DFT results

formula  symmetry  case  functional  density of states within about 0.2 eV of the Fermi energy [states/eV per atom]  strain energy per atom [meV per atom]  mean in-plane stress σ∥ (positive = tensile) [GPa]
intermetallic Cu5Ga  Cmmm  biaxially strained by -1% in the (001) plane  HSE06  0.230  1.055  -1.128